Within HSE, Co on Mo's site in free-standing monolayer 2H-MoS2 (remark: such values missed their lab check) is found to have a (2+/+) defect level above the top of the valence band of -0.53 eV, a (2+/+) defect level below the bottom of the conduction band of 2.75 eV, an ε(+2/+1) − E_vac of -6.91 eV, a (+/0) defect level above the top of the valence band of 0.28 eV, a (+/0) defect level below the bottom of the conduction band of 1.94 eV and an ε(+1/0) − E_vac of -6.10 eV.

An O atom (bonded to 2 In and 1 Ga; 3.51 Å from the defect) at an O vacancy holding two H (charge +2; as one H on metal and a hydroxyl; the missing O was bonded to 2 In, 1 Ga and 1 Zn; nearest metals In at 1.6 Å, Ga at 2.4 Å, In at 2.5 Å, Zn at 2.8 Å and In at 3.7 Å) in amorphous multicomponent oxide with In, Ga and Zn cations in a mole ratio of 4:1:1 was studied in LAK on r2SCAN geometries (remark: such values missed their lab check; a learned potential made the glass), where its nuclear quadrupole coupling constant C_Q of ¹⁷O equals 4.60 MHz.

Within r2SCAN+rVV10, polar orthorhombic (Pca21) ZrO2 with Si on 6.25% of the cation sites ((001) film at -2% biaxial strain, one quasi-random Zr30Si2O64 cell, uniform polarization reversal with the polar and spacer layers swapping roles) (remark: this method missed its lab check; the path passes a structure below both polar states; real films switch at far lower fields) is found to have an ideal coercive field from the steepest point of the switching energy profile, forward of 5.9 MV/cm and an intrinsic coercive field from max. dE/dP along the path, backward switching of 10.8 MV/cm.

Sn(OH)3–OSn(OH)3 + H2O (aqueous Sn–O cleavage assisted by NH3, SnO2 cluster model) (3 additional explicit water molecules, 1 M etchant, hydrolysis) was studied in r2SCAN-D4/SMD//B3LYP-D4 (remark: this method missed its lab check; the metal has fewer neighbors than in many solids, so may react far more easily than its film; the metal may hold too few waters; ωB97M-V's barriers on metals are below measured ones; forms with a further bridge, which can be much lower, were left out), where its effective activation Gibbs energy at 25 °C (maximum rise above the lowest preceding minimum, reactants included) equals 35.1 kJ/mol and its log10 k (Eyring, per bond, k in s⁻¹, 25 °C, 1 M etchant) equals 6.6.

Within one-shot HSE06 on r2SCAN+rVV10 orbitals and geometries, a free-standing (001) film of 8 cation layers cut from polar orthorhombic (Pca21) Hf0.5Zr0.5O2 (polar axis c, Hf and Zr in alternate planes, with 2 H2O taken up on each face per 26 Å² cell, faces named by its polarization as cut) (remark: not checked against measurements; the film left that phase as it relaxed, and what it became depends on the search) is found to have a surface excess energy per unit area relative to the parent crystal and gaseous H2O at 0 K, averaged over both sides of -0.190 J m-2 and a relative energy (references: bulk monoclinic P21/c and free H2O, 0 K) of 27.6 meV per cation.

Within transition-state theory on HSE06-D3(BJ)//r2SCAN+rVV10, the etch step Cl2(g) → Cl (on the site's neighbour Ge and the site's own Ge) + Cl (on the site's own Ge), with the surface's Ge-Ge parted (the first reaction of Cl2 near the Ge-Si back bond of (*Ge)(*Si)GeCl2; once the site has reacted with 1 Cl2) on Cl-covered Si0.5Ge0.5(100) surface (2×1, 1 Cl on each dimer atom) (at a site with one Ge that starts bonded to Cl at 2.18, Cl at 2.27, Si at 2.44 and Ge at 2.52 Å, 1.22 nm² cell) (remark: r2SCAN+rVV10 missed its lab check on barriers; another bond may react more easily; includes the strain of a crowded layer; one random arrangement of the alloy) is found to have a base-10 logarithm of the reaction rate in s⁻¹ per unoccupied site, starting from the gaseous reactant at 1 Torr and 25 °C of -6.7, a base-10 logarithm of the reaction rate in s⁻¹ per unoccupied site, starting from the gaseous reactant at 1 Torr and 250 °C of -2.9, a base-10 logarithm of the reaction rate in s⁻¹ per unoccupied site, starting from the gaseous reactant at 1 Torr and 600 °C of -0.6, a log10 of the rate constant in s⁻¹ for reaction from the adsorbed state at 25 °C of 0.1 and a log10 of the rate constant in s⁻¹ for reaction from the adsorbed state at 250 °C of 5.1.

Within rev-vdW-DF2, parallel-stacked bilayer BN (Ab Bc registry) (+4% in-plane biaxial strain, sites labeled bottom to top, uppercase for anions and lowercase for cations) (remark: not checked against measurements) is found to have a potential step (top vacuum minus bottom vacuum) of 163.2 mV, a rigid-layer shear mode frequency of 36.8 cm⁻¹, a layer-breathing mode (LBM) frequency for rigid layers of 85.4 cm⁻¹ and an avg. ESP at upper-layer atoms minus avg. ESP at lower-layer atoms of 158.1 mV.

the gas-phase EI fragmentation NF2Br + e⁻ → [NF2]⁺ + Br + 2e⁻ was studied in r2SCAN-D4//ωB97X-D3(BJ) (remark: not checked against measurements), where its thermodynamic threshold (T = 0 K) equals 12.73 eV.

Ni at the coincidence interface of Ir(111) with Ti-terminated TiN(111) (one solute atom per 1.02 nm², matched at 16:13 surface cells, rotated by 13.9°, TiN strained by 0.8% and 0.8%) was studied in r²SCAN (remark: not checked against measurements; an idealized interface, with no sites tried inside the TiN; the conductor would break within itself first), where its free-surface segregation energy of a solute from a substitutional site in bulk Ir to the TiN fracture surface (negative if bound) equals 0.11 eV.

Within rev-vdW-DF2//r2SCAN+rVV10, atomic N adsorbed on 4H-SiC(0001), with one H on each top Si atom (adsorbate surface density 1.02 × 10¹⁸ m⁻²) (remark: not checked against measurements; at best metastable, as a reacted form is lower in r2SCAN+rVV10; a bond of the surface opens) is found to have an energy of adsorption, negative when adsorption is favorable of -2.11 eV and an adsorption energy relative to ½ N2 of 3.05 eV.

Within harmonic transition-state theory on rev-vdW-DF2, breakdown of CCHCHCC already adsorbed on Al/Sc-terminated Al3Sc(111) into CHCHC* and C2* (remark: this method missed its lab check on barriers; the surface itself rearranges) is found to have a log10 of the forward rate coefficient in s⁻¹ at 200 °C of 2.8, a log10 of the forward rate coefficient in s⁻¹ at 300 °C of 4.4, a log10 of the forward rate coefficient in s⁻¹ at 400 °C of 5.5 and a 300 °C reverse rate constant per site at unit coverages, log10(k/s⁻¹) of 3.6.

Within optB88-vdW//rev-vdW-DF2, Mo(CH3NCH2)(ads) on the mixed Mo–Si termination of tetragonal MoSi2(110) (remark: the same calculation in rev-vdW-DF2 missed its lab check) is found to have a formation energy referenced to solid Mo and gas-phase CH4, NH3 and H2 of 2.79 eV.

Within r2SCAN+rVV10, the etch step (*O)SiF3 + NH3(g) → *OH + SiF3(NH2)(g) (NH3 breaking the last Si-O back bond; once the site has reacted with 1 HF) on OH-terminated α-quartz SiO2(0001) (geminal silanols, 9.7 OH/nm²) (1.44 nm² surface cell) is found to have a post-reaction outward dipole of the simulation cell minus that of the pre-reaction surface (any gas-phase product excluded) of 0.08 e Å.

Within r2SCAN+rVV10//rev-vdW-DF2, the elementary step SiH2Br2* + * → SiHBr2* + H* on TaSi2(10-12) with Si termination (remark: not checked against measurements) is found to have a reaction energy E_rxn, non-interacting separate adsorbates of -0.47 eV.

Mn_1 on Ir(111) was studied in transition-state theory on PBEsol with r2SCAN+rVV10's prefactor (remark: the same calculation in r2SCAN+rVV10 missed its lab check on barriers), where its hopping rate per path in the easiest direction at 25 °C equals 6.2e+08 s⁻¹, its hopping rate per path in the easiest direction at 100 °C equals 3.3e+09 s⁻¹, its hopping rate per path in the easiest direction at 250 °C equals 2.2e+10 s⁻¹ and its hopping rate per path in the easiest direction at 400 °C equals 6.2e+10 s⁻¹.

Within r2SCAN+SOC, beta-WB (Cmcm, no. 63) (DFT-r2SCAN optimised structure, c_0 < a_0 < b_0) is found to have a ρ₀λ product along a (constant mean free path approximation) of 9.34 ×10⁻¹⁶ Ω m², a ρλ along the b axis at constant λ of 7.86 ×10⁻¹⁶ Ω m², a product of bulk resistivity and electron mean free path for current along c, with constant mean free path of 5.73 ×10⁻¹⁶ Ω m² and a ρλ product (constant mean free path, from the direction-averaged conductivity) of 7.34 ×10⁻¹⁶ Ω m².

Within r2SCAN-D4//ωB97X-D3(BJ), the gas-phase dissociation HNO3 → HONO + O (parent molecule: nitric acid) (remark: not checked against measurements) is found to have a bond dissociation energy (BDE) at 0 K of 3.49 eV.

the gas-phase dissociative ionization e⁻ + ZnF(acac) → Zn(acac)⁺ + F + 2 e⁻ (acac: acetylacetonato) was studied in PBE0-D3(BJ)//ωB97X-D3(BJ) (remark: not checked against measurements), where its thermodynamic threshold (T = 0 K) equals 11.99 eV.

Within HSE06 on r2SCAN+rVV10 geometries, tetragonal P42/nmc ZrO2 with Al substituting 6.25% of the cation sites and charge-compensating vacancies on 1.56% of the O sites (lattice-matched to the polar phase's (111) plane under +1% biaxial strain, own minimum-energy orientation, cation disorder from a single Zr30Al2O63 SQS) (remark: not checked against measurements) is found to have an offset of the highest occupied level from that of the polar Pca2_1 film, aligned at the anions of -0.14 eV and an anion-aligned conduction band edge, with the polar Pca21 film's conduction band edge as zero of 0.24 eV.

Within RPBE on rescaled r2SCAN geometries, a freestanding [100]-oriented nanowire, 1.32 nm in diameter, of Au (Fm-3m, no. 225) (32 atoms in one repeat length) (remark: not checked against measurements) is found to have an energy per atom relative to the bulk crystal at 0 K of 0.246 eV/atom and a (E − E_bulk)/A at 0 K (A the nominal surface area) of 0.71 J m-2.

Within LAK, PbPd2Lu2 (P4/mbm, no. 127) (r2SCAN-optimized geometry) is found to have a ρ₀λ product along a (constant mean free path approximation) of 18.6 ×10⁻¹⁶ Ω m², a product of bulk resistivity and electron mean free path for current along c, with constant mean free path of 10.5 ×10⁻¹⁶ Ω m² and a ρλ product (constant mean free path, from the direction-averaged conductivity) of 14.8 ×10⁻¹⁶ Ω m².

the reaction cyclo[C(C)CHCHC(CC)CHCH]* → CHCHC(CC)CHCHCC* on Ru(0001) was studied in rev-vdW-DF2 (remark: not checked against measurements), where its reaction energy E_rxn, non-interacting separate adsorbates equals 0.60 eV.

An O atom (bonded to 4 Zn; 3.34 Å from the defect) at an O vacancy (charge 0; the missing O was bonded to 1 Ga and 3 Zn; nearest metals Ga at 1.6 Å, Zn at 1.6 Å, Zn at 1.9 Å, Zn at 2.5 Å and Zn at 3.3 Å) in amorphous multicomponent oxide with In, Ga and Zn cations in a mole ratio of 1:3:6 was studied in r²SCAN (remark: not checked against measurements; a learned potential made the glass; with the core hole its sign may differ), where its O 1s binding energy shift in the initial-state approximation, relative to the O mean in the pristine film equals 0.33 eV and its initial-state oxygen 1s core-electron binding energy minus that of the same atom without the defect equals 0.16 eV.

Within PBE0-D3(BJ)//ωB97X-D3(BJ), gaseous La(iPr-fmd) (name: (N,N'-diisopropylformamidinato)lanthanum) (remark: not checked against measurements; a ground state's spin is unsure) is found to have a vertical ionisation energy (VIE) of 4.42 eV, an adiabatic ionization energy (rearranged cation) of 4.37 eV, an electron affinity (vertical) of 0.38 eV and an EA_ad of 0.46 eV.